We ran PBEsol on the (311) surface of L12 TaCo3 (Pm-3m) (4.3 Å film) and found that its surface energy σ is 3.23 J/m2.